DFT results

- Nb in Im-3m, #229, (001)-oriented surface, film thickness 4.9 Å: CHGNet 0.3.0 (machine-learned potential) surface energy 1.98 J/m2 [experimental value: Nb (Im-3m): mean surface energy 2.1 J/m² (high temperature, printed temperature unit doubtful)]
- WMo2 in Fmmm, #69, (100)-oriented surface, film thickness 4.7 Å: EAM (force field) surface energy 2.66 J/m2
- Si2CGe in R3m, #160, (11-20)-oriented surface, film thickness 3.5 Å: PET-OMAD-S (machine-learned potential) surface energy 0.71 J/m2
- PbCdTe2 in Pmn21, #31, (100)-oriented surface, film thickness 4.6 Å: DFT (LDA) (remark: doubtful: it includes the strain energy of another functional's geometry) surface energy 0.32 J/m2